First-principles data

[ωB97X-D3(BJ)] gaseous Ti(MeCp)Cl3⁻, doublet, anion of: trichloro(methylcyclopentadienyl)titanium: smallest Cl-Ti-MeCp angle = 112 degrees, largest Cl-Ti-MeCp angle = 120 degrees